Computed values

PBEsol on HSE06 geometries gives Be on C's site next to Ge on C's site in C [Fd-3m] (charge -1, spin 1/2, about C3v symmetry, nucleus: Ge with 3 C at 1.80 Å and 1 Be at 1.88 Å, part of the defect and with the most spin) a ⁷³Ge quadrupolar coupling constant of 8.50 MHz and a net unpaired spin inside the atomic Voronoi polyhedron of 0.243 electrons.
DD-PBE0 on HSE06 geometries gives the C–Ge complex (C_O–Ge_Al) in corundum (alumina) (charge 0, spin 1/2, about C1 symmetry, nucleus: Ge with 1 C at 1.83 Å and 5 O at 1.88 to 2.09 Å, part of the defect, 1.83 Å from the atom with the most spin) a ⁷³Ge quadrupolar coupling constant of 84.0 MHz and a net unpaired spin inside the atomic Voronoi polyhedron of 0.011 electrons.
DD-PBE0 on HSE06 geometries predicts that the Ga–vacancy complex (Ga_Ge–V_O) in argutite (germanium dioxide) (charge 0, spin 1/2, about Cs symmetry, nucleus: Ge with 5 O at 1.86 to 1.93 Å, with the most spin) (remark: this charge is never the stable one) has a ⁷³Ge quadrupolar coupling constant of -18.8 MHz and a net unpaired spin inside the atomic Voronoi polyhedron of 0.375 electrons.
PBEsol on HSE06 geometries predicts that the Ge–Si complex (Ge_Zr–Si_Zr) in baddeleyite (zirconia) (charge +1, spin 1/2, about C1 symmetry, nucleus: Ge with 5 O at 1.80 to 1.93 Å, part of the defect, 4.77 Å from the atom with the most spin) has a ⁷³Ge quadrupolar coupling constant of -21.1 MHz and a net unpaired spin inside the atomic Voronoi polyhedron of 0.000 electrons.